| compound | space group | system | functional | remark | result |
|---|---|---|---|---|---|
| monoclinic ZrO2 | P21/c | complex formed by Sr replacing Zr and Al replacing Zr, in the q = -3 charge state | r2SCAN | such values missed their lab check | initial-state O 1s binding-energy shift from the perfect crystal (one atom 3.3 Å from the defect's centre, the lower in value of 2 sorts there) -1.03 eV; initial-state O 1s binding-energy shift from the perfect crystal (one atom 3.3 Å from the defect's centre, the higher in value of 2 sorts there) -0.95 eV; initial-state O 1s binding-energy shift from the perfect crystal (one atom 3.4 Å from the defect's centre) -0.70 eV; initial-state O 1s binding-energy shift from the perfect crystal (one atom 3.5 Å from the defect's centre) -1.32 eV; initial-state O 1s binding-energy shift from the perfect crystal (one atom 3.8 Å from the defect's centre) -0.45 eV; initial-state O 1s binding-energy shift from the perfect crystal (one atom 4.0 Å from the defect's centre) -0.82 eV |
| amorphous SiO2 surface bearing 1.4 free OH groups per square nanometer | - | etch step (*O)3SiF + HF(g) + NH3(g) → (*O)2SiF2 + *OH + NH3(g) (HF breaking the Si-O back bond, with NH3 as the proton's relay), at the silicon atom that originally has one 1.58 Å Si-F bond and 1.62, 1.64 and 1.66 Å Si-O bonds, losing the 1.66 Å bond, 1.45 nm² per cell | r2SCAN+rVV10 | one patch of a glass that a learned potential made; one site of one small amorphous model; the saddle covers only a later part of the step; the surface is metastable, as it has a lower form | zero-point correction to the activation barrier (from the start of the path) -0.05 eV; zero-point correction to the transition-state energy (relative to the separated reactants) 0.23 eV |
| hydroxylated m-HfO2(-111) (2.3 terminal OH nm⁻², 2.3 bridging OH nm⁻²) | - | reaction O-H* + Sb(NMe2)3 → O-Sb(NMe2)2* + HNMe2 (first ligand exchange), 1.31 nm² simulation cell | HSE06-D3(BJ)//r2SCAN+rVV10 | not checked against measurements | adsorption energy before reaction (negative if bound) -1.94 eV; reaction energy (from the separated reactants to the separated products) -1.95 eV; reaction energy (from the separated reactants to the separated products, at the best site found) -2.43 eV; reaction energy (from the separated reactants to the adsorbed products, before desorption) -2.12 eV; desorption energy of the gaseous product 0.17 eV |
| gas-phase protolysis MoHCp2(OH) + H2O → MoCp2(OH)2 + H2 | - | - | transition-state theory with Eckart tunneling on ωB97M-V//ωB97X-D3(BJ) | this method missed its lab check on rates | log10 of the reaction probability per collision (100 °C, high-pressure limit) -30.6; log10 of the reaction probability per collision (200 °C, high-pressure limit) -25.1; log10 of the reaction probability per collision (300 °C, high-pressure limit) -21.4; log10 of the reaction probability per collision (400 °C, high-pressure limit) -18.8 |
| densified a-SiO2 with one extra Co atom | - | charge +1, Fermi level at the gap centre, ⟨lowest-energy site⟩ averaged over the simulation cells | DD-PBE0 on r2SCAN geometries | not checked against measurements; the glass is a bond-switching model | solution energy (against a free Co atom) -1.94 eV |
| the gas-phase protolysis In(CH3O)Cl2 + CH3OH → In(CH3O)2Cl + HCl | - | - | PBE0-D3(BJ)//ωB97X-D3(BJ) | - | reaction enthalpy at 298 K 87.8 kJ/mol |
| wurtzite ZnO | P63mc | N replacing O, charge-neutral paramagnetic centers with 1 unpaired electron, N_def = 1×10^20 cm^-3 | HSE06 (partly with r2SCAN force constants) + T-matrix and Boltzmann transport | the same calculation in r2SCAN missed its lab check; leaves out scattering by the defect's spin or reorientation; the change in the bonds probably reaches beyond the atoms calculated; the longest shear waves are probably too slow | mean phonon-defect scattering rate (0.5 THz) 0.34 ns⁻¹; mean phonon-defect scattering rate (1 THz) 3.5 ns⁻¹ |
| wurtzite-type Al0.75Sc0.25N doped with silicon on 8.33% of the cation sites and carbon on 8.33% of the anion sites | - | zero stress, one Al32Sc12Si4C4N44 SQS supercell, coherent switching path through the planar layered-hexagonal structure | r2SCAN | the same calculation in r2SCAN+rVV10 missed its lab check; real films switch at far lower fields | intrinsic coercive field from the path's steepest slope (forward) 19.4 MV/cm; intrinsic coercive field from the path's steepest slope (backward) 18.7 MV/cm |
| ScF3(100) at its sixfold site | - | reaction Sc* + pyridine(g) → Sc(py)* (py = pyridine) at a top Sc atom (originally bonded to 6 F), 1.62 nm² cell | ωB97M-V//r2SCAN+rVV10 | not checked against measurements; a state may be metastable | reaction energy of the ligand's uptake -1.48 eV |
| (1,3-cyclohexadiene)(methylcyclopentadienyl)iridium adsorbed on Ir(111), with a quarter layer of O in fcc hollows (2×2) | - | adsorbed without dissociation, 0.98/nm² | rev-vdW-DF2 | not checked against measurements; partly dissociated, with a bond stretched by over 18%; a bond of the surface opens | adsorption energy (negative if bound) -1.86 eV |
| tetragonal (P42/nmc) ZrO2 with Y on 3.12% of the cation sites and Cl on 1.56% of the anion sites | - | stress-free, one quasi-random Zr31YO63Cl cell | r2SCAN+rVV10 | this method missed its lab check | energy relative to the polar Pca21 phase 37.1 meV per formula unit |
| niobium cluster (n = 5) on a bare alpha-phase Al2O3(0001) substrate | - | most favorable lying-down configuration | r2SCAN+rVV10 | the flat form isn't level | shortest Nb-Nb distance within the cluster 2.33 Å; shortest distance to a surface O atom 2.13 Å; net Hirshfeld spin moment on the cluster 0.7 μB; adhesion energy against the free cluster frozen in this shape (positive if bound) 9.14 eV |
| AlP (F-43m) with Be on 1.56% of the Al sites (3.8×10²⁰ cm⁻³) | - | periodic array of neutral dopants, at the undoped r2SCAN lattice, no spin-orbit coupling | HSE06 on r2SCAN geometries | this method missed its lab check | optical effective mass (undoped host with as many holes in rigid bands) 0.603 m_e; unscreened plasma energy (undoped host with as many holes in rigid bands) 0.932 eV |
| TaH3(NH3)Cp2 adsorbed on N-terminated ε-TaN(10-11) | - | - | rev-vdW-DF2 | an adsorbate's ring lies on the surface, and has nearly left its metal; some starts fell apart, so it may be short-lived | net Bader charge on the adsorbate -0.67 e; work function change on adsorption (one adsorbate per 1.96 nm²) -0.71 eV; highest harmonic wavenumber of the adsorbate 3440 cm-1 |
| pristine Pd(111) | - | surface Pd atom (bonded to 9 Pd, and to F of the adsorbate; level with the adsorbate-free surface's top heavy atom; one of 3 alike) beside the adsorbed product of the step WF6 → WF5* + F*, surface coverage 0.95 nm⁻² | r2SCAN on r2SCAN+rVV10 geometries | the product may have lower forms | Bader charge of Pd (ground state) 0.15 e; Bader charge of Pd (with the core hole, counting its charge) 0.30 e |
| cubic WN | Pm-3m | interstitial Br diffusion, resting state: Br_N + kicked-out N | r2SCAN | not checked against measurements; the lowest interstitial has a host atom off its site, which may take a high barrier to reach; in the undisturbed crystal it would dissolve less, bind to vacancies much more strongly and perhaps move faster; the small cell strains the interstitial, raising its energy; a lower path may have been missed | migration barrier for diffusion in three dimensions (without zero-point energy) 5.17 eV; migration barrier for diffusion in three dimensions (with zero-point energy) 5.15 eV |